Calculated properties

an extra Ir atom in amorphous Nb2O5 (charge +3, mean over cells' lowest sites) was studied in r2SCAN (remark: a learned potential made the glass), where its Ir Bader charge equals 1.52 e and its total magnetization equals 0.0 μB.
Within r2SCAN, an Ir atom inserted into amorphous Zr$_{2}$Al$_{2}$O$_{7}$ (charge state q = 0, arithmetic mean over cells) (remark: a learned potential made the glass) is found to have a Bader atomic charge of Ir at the TS of the hop of -0.12 e, a net spin moment at the transition state of migration of 1 μB, a NN distance of Ir (migration transition state, TS) of 2.00 angstrom and an E$_{strain}$ of the glass (transition state of migration) of 1.98 eV.
Within r2SCAN, an extra Ir atom in amorphous SiO$_{2}$ with one OH group per six Si (charge state +2, ground-state site in each structural model, averaged over models) (remark: the glass is a bond-switching model) is found to have an Ir Bader charge of 1.15 e and a total magnetization of 1 μB.
Ir$_{i}$ in tungsten disilicide (WSi$_{2}$) (space group I4/mmm) was studied in r2SCAN, where its net Bader charge of iridium equals -3.28 e, its μ(Ir) equals 0 μB, its defect relaxation volume equals 28.0 Å³, its closest Ir-Si contact equals 2.17 angstrom and its closest Ir-W contact equals 2.67 angstrom.
Vacancy-mediated migration of Ir in copper dialuminide (CuAl$_{2}$) (space group I4/mcm) (starting from an Ir_Al–V_Al pair, whose minimum-energy arrangement puts Ir on the Cu sublattice) was studied in r2SCAN, where its net atomic charge of Ir from Bader analysis, lowest-energy state equals -3.57 e, its μ(Ir) in the lowest-energy state equals 0 μB, its defect relaxation volume in the ground state equals -3.4 Å³, its d$_{min}$(Ir-Cu) in the lowest-energy configuration equals 2.46 angstrom and its d$_{min}$(Ir-Al) in the lowest-energy configuration equals 2.49 angstrom.
Within r2SCAN, an extra Ir atom in amorphous silicon oxycarbide with 9% C and no H (charge -1, mean over cells' lowest sites) (remark: the glass is a bond-switching model) is found to have an Ir Bader charge of -0.92 e and a total magnetization of 0.0 μB.
Within r2SCAN, vacancy-mediated migration of Ir in niobium (Nb) (space group Im$\bar{3}$m) (Nb-site substitutional–vacancy pair, vacancy also on the Nb site) is found to have a q$_{Bader}$(Ir) at the transition state of -1.67 e, an Ir magnetic moment at the saddle point of 0 μB, a V$_{rel}$ (saddle point) of -11.7 Å³ and a nearest iridium-niobium distance at the transition state of 2.74 angstrom.
Ir on Mo's site in MoP (space group P-6m2) was studied in r2SCAN, where its net Bader charge of iridium equals -0.27 e, its μ(Ir) equals 0 μB, its defect relaxation volume equals -0.1 Å³, its closest Ir-P contact equals 2.48 angstrom and its closest Ir-Mo contact equals 3.13 angstrom.
Ir$_{i}$ diffusion in zirconium carbide (ZrC) (space group Fm$\bar{3}$m) was studied in r2SCAN, where its net atomic charge of Ir from Bader analysis, lowest-energy state equals -1.33 e, its μ(Ir) in the lowest-energy state equals 0 μB, its defect relaxation volume in the ground state equals 23.2 Å³, its d$_{min}$(Ir-C) in the lowest-energy configuration equals 2.08 angstrom and its d$_{min}$(Ir-Zr) in the lowest-energy configuration equals 2.54 angstrom.
Within r2SCAN on r2SCAN+rVV10 geometries, a surface Ir atom (bonded to O and 9 Ir, and to Sn of the adsorbate; 1.1 Å below the adsorbate-free surface's top heavy atom) beside intact adsorbed SnCl4 on Ir(111) with a quarter monolayer of O adsorbed at fcc hollows in a (2×2) pattern (at a coverage of 0.98/nm²) (remark: at best metastable, as a reacted form is lower) is found to have an Ir Bader charge (ground state) of 0.03 e and a q$_{Bader}$(Ir) with the core hole (hole charge included) of -0.13 e.